First-principles data

Compound & System & Functional & Remark & Log10 of the rate constant of crossing the barrier in s⁻¹ (100 °C) & Log10 of the rate constant of crossing the barrier in s⁻¹ (200 °C) & Log10 of the rate constant of crossing the barrier in s⁻¹ (300 °C) & Log10 of the rate constant of crossing the barrier in s⁻¹ (400 °C) \\
\hline
OH-terminated α-cristobalite SiO2(101) with 4.9 OH nm⁻² as single silanols & reaction O-H* + O-Mg(C5H5)* → (O)2Mg* + CpH (later ligand exchange; following O-H* + MgCp2 → O-Mg(C5H5)* + CpH; the grafted Mg is bonded to one O and one OH of the surface), 1.63 nm² cell & transition-state theory on r2SCAN+rVV10 & this method missed its lab check on barriers; a lower path may exist; may be largely strain; the products lie above the transition state & 10.3 & 10.8 & 11.1 & 11.3 \\